First-principles data

- rhombohedral VTe₂H [R3m], 2D slab, 1 layer: r²SCAN electron affinity χ 4.00 eV
- HfSSe, 2D slab: r²SCAN electron affinity χ 5.09 eV